Simulation summary

| Formula | Symmetry | Functional | Result |
|---|---|---|---|
| Zr$_{4}$AuZn$_{3}$ | Pmm2, orthorhombic | r2SCAN | stiffness coefficient c$_{11}$ 146 GPa; stiffness coefficient c$_{12}$ 94.2 GPa; stiffness coefficient c$_{13}$ 89.9 GPa; stiffness coefficient c$_{22}$ 178 GPa; stiffness coefficient c$_{23}$ 95.2 GPa; stiffness coefficient c$_{33}$ 188 GPa |
| Sr$_{2}$LaInO | P4/mmm, tetragonal | r2SCAN+rVV10 | number of electrons in occupied 5p states per In atom 3.2; indium 5p band centre (filled states only, Fermi level at zero) -0.98 eV; number of electrons in occupied 2p states per O atom 5.1; oxygen 2p band centre (filled states only, Fermi level at zero) -4.93 eV |